| compound | symmetry | case | method | remark | result |
|---|---|---|---|---|---|
| FeSi-type AlPt | - | - | PBEsol | - | K0 203 GPa |
| VNbS2Se2 | P-3m1 | spin polarization neglected | rVV10 | doubtful: the k-mesh, or the interpolation on it, may be too coarse | ΔE with respect to the FM-initialized state 33.07 meV per V atom |
| Hg3Pb2S4Se | Imm2 | - | PBEsol | - | average volume per atom 29.5 Å³ per atom |
| SiCl2F3I | Cmce | at a pressure of 0.5 GPa | r2SCANh | - | computed VBM–CBM gap 2.90 eV |
| La3POS2 | C2/m | - | r2SCAN | - | computed minimum direct band gap 1.212 eV |
| Sr2Ba2Se3Te | I4/mmm | - | TM | - | computed VBM–CBM gap 1.88 eV |
| TiZr3Ba4O12 | P4/mmm | at a pressure of 8 GPa | rigid-ion Morse (force field) | - | average volume per atom 13.7 Å³ per atom |
| BaCaMnO4 | I4mm | +0.5% uniaxial strain along [001] | PBEsol | - | maximum site-projected spin moment 2.363 μ_B; elastic strain energy 0.099 meV per atom; σ_uniaxial (tensile > 0) 0.477 GPa |
| PdNi3PtZr | Cm | Cm ordering, 42% unlike pairs | BEEF-vdW | - | electronic DOS in a window of about ±0.4 eV centered on the Fermi energy 1.050 states/eV per atom |
| CdZnCe | P-62m | - | r2SCAN | doubtful | net magnetic moment μ 0.36 Bohr magnetons per atom |
| Mn3NP | Cmcm | - | PBEsol | - | average volume per atom 10.0 Å³ per atom |
| TiSi3O8 | P2/m | +0.5% (001) biaxial strain | optB88-vdW | - | average electron effective mass 1.13 mₑ |